We ran PBE0-D4//rev-vdW-DF2 on solid Ni(tmeda)(acac)2 (molecular crystal, space group Pc, 2 formula units per primitive cell) (remark: the same calculation in rev-vdW-DF2 missed its lab check on differences between like compounds) and found that its sublimation enthalpy at 298 K is 98.9 kJ/mol.